First-principles data

- RbCePo2 (P63/mmc): HSE06 calculated energy gap 1.98 eV
- Rb3LiCr2O8 (P-3m1): HSE06 calculated energy gap 4.47 eV
- HfS2 (R-3m, no. 166): HSE06 calculated energy gap 1.81 eV; vs measured: HfS2 (C6): band gap 1.96 eV (indirect)
- Li2UPuN4 (I-4m2, no. 119): HSE06 calculated energy gap 1.96 eV
- MoFe3Ni12 (P4/mmm, no. 123): HSE06 calculated energy gap 0.00 eV
- Rh3CuAl2 (P4/mmm): r2SCAN calculated energy gap 0.00 eV
- LaPtAl (P-62m, no. 189): r2SCAN calculated energy gap 0.00 eV
- Ca6MoO8 (I4/mmm, no. 139): HSE06 calculated energy gap 1.81 eV
- Ba2CuSb2 (C2/m, no. 12): HSE06 calculated energy gap 0.14 eV
- LiTlPuBr6 (P-31c, no. 163): r2SCAN+rVV10 calculated energy gap 0.44 eV
- Ra2CuSi2O7 (P-42_1m, no. 113): HSE06 calculated energy gap 3.86 eV
- erythrosiderite (K2FeCl5·H2O): r2SCAN+U calculated energy gap 2.42 eV
- MnBr4 (P2/c): r2SCAN+U+rVV10 calculated energy gap 0.00 eV
- C14H15BrO4S (P-1, no. 2): r2SCAN+rVV10 calculated energy gap 3.63 eV
- Ag3Au2Ge (Imma): r2SCAN calculated energy gap 0.00 eV
- Y4BBr6 (Pbam): HSE06 calculated energy gap 0.00 eV